{"compound": "MFM capacitor at 0 V (ferroelectric: Pca21 HfO₂ (001), both electrodes: Ni-terminated NiSi₂ (001))", "system": "thickness = 8 cation planes, misfit strain applied to the fluorite-type NiSi₂ electrodes, abrupt interfaces and a single domain assumed, polarization w.r.t. nonpolar cubic fluorite", "method": "PBEsol on r2SCAN+rVV10 geometries", "remark": "the same calculation in HSE06 missed its lab check; the electrode is strained by up to 6.7%", "hole barrier (interface that the polarization points toward) [eV]": 1.53}
{"compound": "shorted FeCAP made of (001)-oriented Pca21 Hf₀.₅Zr₀.₅O₂ and Pd(111) electrodes", "system": "monodomain ordered-alloy ferroelectric 8 cation layers thick, fcc Pd constrained to its in-plane lattice, abrupt interfaces, polarization with respect to Fm-3m fluorite", "method": "PBEsol with a finer k-mesh on r2SCAN+rVV10 geometries", "remark": "the same calculation in HSE06 missed its lab check; the electrode is strained by up to 5.4%", "hole barrier (interface that the polarization points toward) [eV]": 1.34}